Pm-3m LiTl(110) on P3121 Se(10-10); r²SCAN+rVV10 with HSE06 band edges (remark: this method failed a lab check: a barrier's change between two metals on one substrate); electron Schottky barrier 0.90 eV; hole Schottky barrier 0.68 eV
CuAu$_3$ (111)/BaAgSb (0001) Schottky contact; r²SCAN+rVV10 with HSE06 band edges (remark: this method failed a lab check: a barrier's change between two metals on one substrate); electron Schottky barrier 0.84 eV; hole Schottky barrier -0.48 eV
Ge$_{0.15625}$Si$_{0.84375}$/Ge$_{0.3125}$Si$_{0.6875}$ heterostructure, pseudomorphic on Si(001); HSE06+SOC; conduction band lineup (second layer measured from the first layer) 0.058 eV; valence band lineup (first layer measured from the second layer) -0.163 eV; calculated E$_g$(first layer) 1.001 eV; calculated E$_g$(second layer) 0.896 eV
Ga$_2$AsP (112) [zincblende (110)] covered by rhombohedral MoS$_2$ (0001); r²SCAN+rVV10; W$_{sep}$ 0.26 J/m²; shortest interatomic distance across the interface 3.44 Å; interface dipole potential 0.11 eV
CuPd (110)/WO$_3$ (010) interface; r²SCAN+rVV10 (remark: this method failed a lab check: a work of adhesion's change between two substrates); W$_{sep}$ 0.71 J/m²; adhesion energy W$_{ad}$ (capped at twice the metal's surface energy) 0.71 J/m²; contact angle (CA) 130 degrees
Fd-3m MgRh2O4(111) on I41/amd GdVO4(110); r²SCAN+rVV10; W$_{sep}$ 1.45 J/m²; shortest interatomic distance across the interface 1.95 Å; interface dipole potential -1.03 eV
Al (111)/YAlO$_3$ (100) interface; r²SCAN+rVV10 (remark: this method failed a lab check: a work of adhesion's change between two substrates); W$_{sep}$ 1.17 J/m²; adhesion energy W$_{ad}$ (capped at twice the metal's surface energy) 1.17 J/m²; contact angle (CA) 82 degrees
Be(0001) on TiN(001) (rock salt structure); r²SCAN+rVV10 (remark: this method failed its lab check); W$_{sep}$ 1.79 J/m²; adhesion energy W$_{ad}$ (capped at twice the metal's surface energy) 1.79 J/m²; contact angle (CA) 96 degrees
SrS$_2$ (100) deposited on AlN (10$\bar{1}$0); r²SCAN+rVV10 with HSE06 band edges; valence band lineup (film measured from the substrate) 1.58 eV; conduction band lineup (film measured from the substrate) -1.69 eV
Tl (0001)/Sc-terminated ScB$_2$ (0001) interface; r²SCAN+rVV10; W$_{sep}$ 1.74 J/m²; adhesion energy W$_{ad}$ (capped at twice the metal's surface energy) 0.94 J/m²; contact angle (CA) 0 degrees; interlayer distance at the interface 2.59 Å
AgInS$_2$ (101) deposited on MgSiAs$_2$ (101), fit 2; HSE06 (remark: this method missed its lab check); valence band lineup (film measured from the substrate) 0.06 eV; conduction band lineup (film measured from the substrate) -0.23 eV
NiPt electrode on a-ZrO$_2$; r²SCAN (remark: a learned potential made the glass; this method failed a lab check: effective work function on HfO₂); effective work function 4.825 eV
MoSi$_2$/Si (110) metal-semiconductor junction, with segregated Te; r²SCAN; interfacial energy 1.84 J/m²
Mo (110)/B$_2$O$_3$ (01$\bar{1}$1) interface; r²SCAN+rVV10 with HSE06 band edges; electron Schottky barrier 3.26 eV
Ti$_2$Ga$_3$/3C-SiC (100) metal-semiconductor junction; r²SCAN with HSE06 band edges (remark: this method failed its lab check); electron Schottky barrier 0.60 eV; hole Schottky barrier 1.62 eV
GdVO$_4$ (100) deposited on InSiTe$_3$ (0001); r²SCAN+rVV10 with HSE06 band edges (remark: 4f levels left out); valence band lineup (film measured from the substrate) -3.12 eV; conduction band lineup (film measured from the substrate) 0.46 eV
GeSe (100) covered by Ag$_3$Sn (001); r²SCAN+rVV10; shortest interatomic distance across the interface 2.74 Å; interface dipole potential 0.15 eV
Cu$_2$ZnSiTe$_4$ (001) covered by KTbS$_2$ (10$\bar{1}$4); r²SCAN+rVV10; W$_{sep}$ 0.69 J/m²; shortest interatomic distance across the interface 2.25 Å; interface dipole potential -1.01 eV
ThCu$_2$P$_2$ (0001) covered by V$_2$AlC (0001); r²SCAN+rVV10; shortest interatomic distance across the interface 2.39 Å; interface dipole potential 0.29 eV
LaMg$_3$ (110) covered by FeAl$_6$ (100); r²SCAN+rVV10; W$_{sep}$ 2.11 J/m²; shortest interatomic distance across the interface 2.70 Å; work function of the film minus that of the substrate 0.36 eV
Bi$_{0.5}$La$_{0.5}$LuO$_3$/PbHfO$_3$ heterostructure, pseudomorphic on PbHfO$_3$(001); a dielectric-dependent hybrid+SOC; valence band lineup (first layer measured from the second layer) 0.134 eV; calculated E$_g$(first layer) 3.940 eV; calculated E$_g$(second layer) 3.484 eV
CuPN$_2$ (100) covered by ZnGeO$_3$ (0001); r²SCAN+rVV10; shortest interatomic distance across the interface 1.56 Å; interface dipole potential -0.94 eV
Mo alloyed with Al (T = 650 K); r²SCAN; free energy change per solute atom on segregation from the bulk to grain boundaries -0.236 eV; segregation energy at the most favourable site -0.445 eV; volume increase per atom of solute in solid solution -1.375 Å3
PtPb$_4$/6H-SiC (000$\bar{1}$) metal-semiconductor junction; r²SCAN with HSE06 band edges (remark: this method failed its lab check); electron Schottky barrier 1.22 eV; hole Schottky barrier 1.69 eV
β-Ga$_{0.5}$Al$_{1.5}$O$_3$/β-Ga$_{1.25}$Al$_{0.75}$O$_3$ heterostructure, pseudomorphic on β-Al$_{0.5}$Ga$_{1.5}$O$_3$($\bar{2}$01); a dielectric-dependent hybrid+SOC; conduction band lineup (second layer measured from the first layer) -0.643 eV; calculated E$_g$(first layer) 6.791 eV; calculated E$_g$(second layer) 5.886 eV
W$_2$B/3C-SiC (100) metal-semiconductor junction; r²SCAN; interfacial energy 2.71 J/m²
SrHg (100)/As$_2$Te$_3$ (100) Schottky contact; r²SCAN+rVV10 with HSE06 band edges (remark: this method failed a lab check: a barrier's change between two metals on one substrate); electron Schottky barrier -0.02 eV; hole Schottky barrier 0.69 eV
In0.375Al0.5625Ga0.0625As/InP on InP(001); HSE06+SOC; conduction band lineup (second layer measured from the first layer) -0.294 eV; valence band lineup (first layer measured from the second layer) 0.198 eV; calculated E$_g$(first layer) 1.480 eV; calculated E$_g$(second layer) 1.384 eV
Se_Si at the C49-TiSi$_2$(010)/Si(001) interface, 1.69×10¹⁴ per cm²; r²SCAN (remark: the contact is strongly strained; the reference site may not be converged; a lone dopant may differ; an idealized interface; this method failed its lab check); dopant segregation energy (interface minus Si bulk) -2.84 eV; segregation energy referenced to the C49-TiSi$_2$ interior (negative favours the interface) -2.66 eV; E$_{seg}$(from bulk Si) − E$_{seg}$(from bulk C49-TiSi$_2$) -0.18 eV
Mg$_2$Ge (111) covered by PrMg (110); r²SCAN+rVV10; shortest interatomic distance across the interface 2.90 Å; interface dipole potential 0.55 eV
Pd$_2$Si/GaSb (100) metal-semiconductor junction; r²SCAN; interfacial energy 0.58 J/m²
MgCN$_2$ (01$\bar{1}$2) covered by Pd (111); r²SCAN+rVV10 (remark: this method failed a lab check: work of separation); W$_{sep}$ 0.88 J/m²